Ca4FH7 [P-43m]; GGA-PBEsol; enthalpy of formation -1.00 eV/atom
Sr2YSbO6 [R-3], (11-20) surface, 8.8 Å film; HISS; conduction band minimum below the vacuum level 2.47 eV
Ga2GeO5 [Pnnm], Cd incorporated on the Ga sublattice (CdGa) (6-fold site), on 1 of 8 sublattice sites; LDA (remark: doubtful); total spin moment per cell 0.500 μB; largest local magnetic moment (spin contribution) 0.120 μB
AsAuN2V4 [P-6m2], (11-20) facet, thickness t = 7.5 Å; HSE; WF 4.39 eV
Pd3Au4 [Immm], (010) surface, 5.9 Å film; optB88-vdW (remark: doubtful: it includes the strain energy of another functional's geometry); surface energy σ 1.56 J m-2
TiRh3 [Pm-3m], (111) surface, 8.8 Å film; LDA (remark: doubtful: it includes the strain energy of another functional's geometry); surface energy σ 2.59 J m-2
CuHf4Zr [P4/mmm], (110) facet, thickness t = 8.8 Å; r²SCAN; surface energy σ 1.81 J m-2
Ga4N3P [R3m], (11-20) surface, 6.7 Å film; PET-OMat-S (machine-learned potential); surface energy σ 0.84 J m-2
Cu3Ge2Sr [P63/mmc], Ag incorporated on the Cu sublattice (AgCu) (7-fold site), on 1 of 18 sublattice sites; GGA-PBEsol; electronic DOS in a window of about ±0.4 eV centered on the Fermi energy 0.383 states/eV per atom
chalcopyrite As2CdGe, Re incorporated on the Ge sublattice (ReGe), on 1 of 8 sublattice sites; r²SCAN; total spin moment per cell 0.909 μB; largest local magnetic moment (spin contribution) 0.600 μB
As2Ga8P3Sb3 [P3m1], Sn incorporated on the Ga sublattice (SnGa) (next to 1 P and 3 Sb), on 1 of 24 sublattice sites; LDA (remark: doubtful: it includes the strain energy of another functional's geometry); substitution energy E_sub 1.28 eV
Ti3MoCu2 [P4/mmm], (110) surface, 8.9 Å film; HSE (remark: doubtful: the k-mesh, or the interpolation on it, may be too coarse); electronic DOS in a window of about ±0.2 eV centered on the Fermi energy 0.718 states/eV per atom
Co4MnTe6 [R-3]; HSE (remark: not the ground state; doubtful: the reference from which the result counts may be unsound); ΔE_mix vs. R-3 Co5Te6 and R-3 Mn5Te6 -187.3 meV/atom
ordered AlP0.75As0.25 [Amm2], neutral As monovacancy (VAs), 32-site supercell, all Δμ = 0 relative to the elemental phases; SevenNet-0 (machine-learned potential); energy of formation 3.55 eV
Bi2O4Sr [R-3m], Sn incorporated on the Bi sublattice (SnBi), on 1 of 8 sublattice sites; r²SCAN+rVV10; substitution energy E_sub -0.18 eV
Ti3WRu4 [R-3m], (11-20) surface, 4.3 Å film; HSE; electronic DOS in a window of about ±0.2 eV centered on the Fermi energy 0.528 states/eV per atom
PbZrO3 [P21/c]; r²SCAN; enthalpy of formation -2.69 eV/atom
SnSiGe2 [Pmc21], (010) surface, 21.3 Å film, hydrogen-capped; optB86b-vdW; E_vac − E_VBM 4.23 eV
G-phase Al16Co7Ti6; AM05 (remark: doubtful: it includes the strain energy of another functional's geometry); enthalpy of formation -0.50 eV/atom
MgLaSi2 [I41/amd]; r²SCAN; computed VBM–CBM gap 0.00 eV
CaO4W [I41/a], Ru incorporated on the Ca sublattice (RuCa), on 1 of 8 sublattice sites; HSE; substitution energy E_sub 7.65 eV
N3TaZr [Pnma], (001) facet, thickness t = 12.0 Å; GGA-PBEsol; surface energy σ 3.04 J m-2
Ca2IKO6 [R3], neutral Ca-on-I antisite defect (CaI), 40-site supercell, all Δμ = 0 relative to the elemental phases; GGA-PBEsol; energy of formation 3.33 eV
As2AuF11O [P1], middle dopant pair; LDA (remark: doubtful: it includes the strain energy of another functional's geometry); E_int of the pair (< 0 for attraction) 0.066 eV
Ag2AuSn [I-4m2], Pt incorporated on the Ag sublattice (PtAg) (site 1 of 2), on 1 of 16 sublattice sites; optB88-vdW (remark: doubtful: it includes the strain energy of another functional's geometry); substitution energy E_sub -0.40 eV
NaCl-type SnTe, Zr incorporated on the Sn sublattice (ZrSn), on 1 of 16 sublattice sites; TM (remark: doubtful: it includes the strain energy of another functional's geometry); substitution energy E_sub 0.03 eV
trirutile NiO6Ta2, In incorporated on the Ta sublattice (InTa), on 1 of 8 sublattice sites; HSE (remark: doubtful); computed largest energy gap near the Fermi level 1.101 eV
IrNi2Zn3Zr3 [P-62m], (10-10) facet, thickness t = 12.2 Å; HSE; electronic DOS in a window of about ±0.2 eV centered on the Fermi energy 0.500 states/eV per atom
C4CrMo3 [Imm2]; GGA-PBEsol; volume 9.7 Å³ per atom
Au5In [P4/mmm], Pb incorporated on the In sublattice (PbIn), on 1 of 4 sublattice sites; PET-OMat-S (machine-learned potential); substitution energy E_sub 0.57 eV
LaMg2Pt [Cmcm]; r²SCAN; electronic DOS in a window of about ±0.2 eV centered on the Fermi energy 0.518 states/eV per atom
In2PSb [P-3m1]; PET-OMat-S (machine-learned potential) (remark: without LO-TO splitting); maximum zone-center phonon frequency (no LO-TO splitting) 203 cm⁻¹